Calculated properties

Task: estimate the DFT (r2SCAN) result for potassium difluorophosphate (KPO2F2) (Pnma).
Answer: compression modulus 20 GPa